First-principles data

* ZrSn₂Se₆ (#148): r2SCAN+D3(BJ) bulk modulus K 30 GPa
* Rb₂BeO₂ (#139): DFT (PBEsol) bulk modulus K 31 GPa
* Sn3Se3S2Te (P1): rVV10 bulk modulus K 34 GPa
* Ti₂MoNi (#225): DFT (PBEsol) bulk modulus K 183 GPa
* LiIn₂AsS₂ (#119): PET-OMat-S (machine-learned potential) bulk modulus K 39 GPa
* Ba2CuO2F2 (I4/mmm): DFT (PBEsol) bulk modulus K 89 GPa
* La₂OS₂ (#72): MACE-MPA-0 (machine-learned potential) bulk modulus K 80 GPa
* MgNiCuSn (F-43m): BEEF-vdW bulk modulus K 91 GPa
* Sc₂NbGaC (#123): HISS bulk modulus K 143 GPa
* MgCd₂HgSeTe₃ (#8): MACE-MPA-0+D3(BJ) (machine-learned potential) bulk modulus K 40 GPa
* RaMgSbH (P3m1): PET-MAD-S 1.6 (machine-learned potential) bulk modulus K 34 GPa
* HfZrAsP (#160): DFT (PBEsol) bulk modulus K 141 GPa